{"formula": "the third intermediate in the aqueous cleavage of the Ge-O bond of Ge(OH)3-OSiH3 (a cluster model of SiGe's oxide) by water", "case": "3 further explicit waters, in pure water, associative path; at this point: adduct", "xc": "ωB97M-V/SMD//B3LYP-D4", "WBI of the Ge–O bond to the leaving group": 0.36, "IAO net charge q(Ge) of the central atom [e]": 1.74, "q_IAO(leaving O) [e]": -0.84}
{"formula": "substitutional F at the O site in a-InGaZnO with In:Ga:Zn = 1:2:1", "case": "substituting for O that had bonds to Zn (1.99 Å), In (2.16 and 2.23 Å) and Ga (2.18 Å), n-type limit (EF at CBM), ½F2 and ½O2 reservoirs", "xc": "DD-PBE0", "remark": "a learned potential made the glass; not checked against measurements; one site in one model", "energy of formation for charge state +1 [eV]": -0.63}
{"formula": "reaction Ti(C6H6)2(g) + 4 SiHCl3(g) → TiSi2(s) + 2 C6H6(g) + 2 SiCl4(g) + 4 HCl(g)", "xc": "ωB97M-V with measured sublimation enthalpies and rev-vdW-DF2's formation energy of the solid", "remark": "this method missed its lab check", "enthalpy change of the reaction at 298 K [eV]": 0.54}
{"formula": "bond scission in a free SiH2(AsH3) molecule to form SiH2 and AsH3", "xc": "B2GP-PLYP-D3(BJ)//ωB97X-D3(BJ)", "remark": "not checked against measurements", "bond cleavage energy at 0 K [eV]": 0.82}
{"formula": "wurtzite GaN", "sg": "P63mc", "case": "N on Ga's site, net spin 1 μB at charge +3 and 0 μB at charge +2", "xc": "r2SCAN meta-GGA", "remark": "one charge would lose its carrier to a band; such energies were too low in their lab check", "vertical emission energy for radiative capture of an electron by the defect in charge state +3 [eV]": 1.91, "vertical valence-band-to-defect transition energy, initial charge +3 [eV]": 0.45}
{"formula": "gaseous W(CO)3⁻", "case": "doublet, anion of: tricarbonyltungsten", "xc": "ωB97X-D3(BJ)", "ZPVE [eV]": 0.678, "ω_min (harmonic) [cm⁻¹]": 89, "max. harmonic vib. freq. [cm⁻¹]": 2008}
{"formula": "reaction Si(OH)3-SiH2OH + F⁻ (Si-Si cleavage, aqueous, Si cluster model)", "case": "3 added explicit waters, c(etchant) = 1 mol/L, along the associative path", "xc": "ωB97M-V/C-PCM//B3LYP-D4", "remark": "this method missed its lab check", "G(product complex) − G(separated reactants) at 25 °C [kJ/mol]": -126.2}
{"formula": "reaction CHNH2* → NH2* + CH* on Mo/Si-terminated tetragonal MoSi2(110)", "xc": "rev-vdW-DF2", "remark": "not checked against measurements", "reaction energy E_rxn, non-interacting separate adsorbates [eV]": -1.42}
{"formula": "gas-phase reaction Cu(hfac)(py) → Cu(hfac) + pyridine", "case": "hfac: hexafluoroacetylacetonato, py: pyridine", "xc": "PBE0-D3(BJ)", "r(Cu-N), leaving ligand, reactant geometry [angstrom]": 1.888, "Σ(Wiberg-Mayer bond orders) to the leaving ligand": 0.36, "relaxed bond stiffness (inverse compliance) of the bond being cleaved [N/m]": 175, "q_Bader(LG), reactant (LG = leaving group) [e]": 0.13, "unrelaxed electronic dissociation energy [kJ/mol]": 190}
{"formula": "3-cation-layer free-standing (0001) slab of hexagonal wurtzite ZnO (P63mc)", "case": "bare, faces named by its polarization as cut", "xc": "r2SCAN+rVV10", "remark": "not checked against measurements; the film left that phase as it relaxed, and what it became depends on the search", "⟨dM–O⟩ for μ_3-O at the negative polar surface [angstrom]": 1.87, "⟨q_Bader⟩ of O bound to 3 cations at the P− face [e]": -1.26}
{"formula": "CH3NH(a) → CH3(a) + NH(a) at the Si-terminated NiSi2(111) surface", "xc": "harmonic transition-state theory on RPBE//rev-vdW-DF2", "log10 of the forward rate constant in s⁻¹ at 200 °C": -15.1, "log10 of the forward rate constant in s⁻¹ at 300 °C": -10.3, "log10 of the forward rate constant in s⁻¹ at 400 °C": -6.8, "log10(k_rev/s⁻¹) at 300 °C, per site at unit coverages": -8.5}
{"formula": "β-trisilicon tetranitride", "sg": "No. 176", "case": "vanadium substituting for Si, defect charge -1, spin moment 2 μB, concentration 1·10²⁰ cm⁻³, neglecting scattering by free electrons and holes", "xc": "HSE06 (partly with r2SCAN force constants) + T-matrix and Boltzmann transport", "remark": "the same calculation in r2SCAN missed its lab check on dopants that give free carriers; leaves out scattering by the defect's spin or reorientation; this method makes the pure crystal's conductivity far too high", "avg. phonon-defect scattering rate (ΔM only, f = 2 THz) [ns⁻¹]": 0.091, "avg. phonon-defect scattering rate (ΔM only, f = 3 THz) [ns⁻¹]": 0.68, "avg. phonon-defect scattering rate (ΔM only, f = 4 THz) [ns⁻¹]": 1.9, "avg. phonon-defect scattering rate (ΔM only, f = 6 THz) [ns⁻¹]": 18, "avg. phonon-defect scattering rate (ΔM only, f = 8 THz) [ns⁻¹]": 34, "avg. phonon-defect scattering rate (ΔM only, f = 12 THz) [ns⁻¹]": 28}
{"formula": "non-crystalline InGaZnO4 formed by cooling at 270 kelvin per picosecond", "case": "Ga atom (neighbours O at 1.84, 1.85, 1.85 and 1.89 Å; nearest metal Ga at 3.06 Å; 4.18 Å from the defect) at an O vacancy (charge +1; the missing O was bonded to 1 In, 1 Ga and 2 Zn; nearest metals Ga at 1.8 Å, Zn at 2.1 Å, In at 2.3 Å, Zn at 2.7 Å and Ga at 3.5 Å)", "xc": "HSE06 on r2SCAN geometries", "remark": "a learned potential made the glass; it may ionize in a larger cell; this form is never the stable one in HSE06", "s-orbital spin population in the atom's PAW sphere [electrons]": 0.004, "on-site p spin magnetisation within the PAW radius [electrons]": 0.006, "d-orbital spin population in the atom's PAW sphere [electrons]": 0.001}
{"formula": "second transition state in the aqueous cleavage of the B-O bond of B(OH)F-OSi(OH)3 (a cluster model of borosilicate glass) by acid hydrolysis with H3O⁺", "case": "3 further explicit waters, etchant at 1 mol/L, associative path; at this point: 2 H transfers", "xc": "ωB97M-V/SMD//B3LYP-D4", "WBI of the B–O bond to the leaving group": 0.60, "IAO net charge q(B) of the central atom [e]": 0.98, "q_IAO(leaving O) [e]": -0.77}
{"formula": "hexagonal La7Pt3 intermetallic", "sg": "No. 186", "case": "r2SCAN lattice parameters and atomic positions", "xc": "r2SCAN+SOC + Boltzmann transport with a constant mean free path", "remark": "the same calculation in r2SCAN missed its lab check; the mean Hall coefficient's sign depends on the scattering that is assumed", "apparent Hall density at T = 295 K based on the magnitude of the average RH [×10²² cm⁻³]": 1.27, "Hall mobility at 295 K normalized to a 1 nm mean free path [cm² V⁻¹ s⁻¹]": 1.28}
{"formula": "gas-phase dissociative electron attachment e⁻ + Zr(SiH3)(OMe)3 → Zr(SiH3)(OMe)2 + OCH3⁻", "xc": "B2GP-PLYP-D3(BJ)//ωB97X-D3(BJ)", "remark": "not checked against measurements", "0 K thermochemical limit for the reaction [eV]": 3.75}